{"formula": "C12H8Br2CoN4", "sg": "Pnnm", "xc": "r²SCAN+rVV10", "magnetic moment at the Co site [μB]": 2.52, "magnetic moment at the Br site [μB]": 0.10}
{"formula": "Pd8BaP2", "sg": "C2/m", "xc": "r²SCAN", "electric field gradient (EFG) Vzz at barium nuclei [×10²¹ V/m²]": 6.09, "η of the EFG at Ba": 0.64, "modulus of the barium nuclear quadrupole coupling e²Qq/h [MHz]": 34.7, "Ba NQR frequency ν_NQR (highest line) [MHz]": 18.5, "electric field gradient (EFG) Vzz at phosphorus nuclei [×10²¹ V/m²]": -2.84, "η of the EFG at P": 0.90}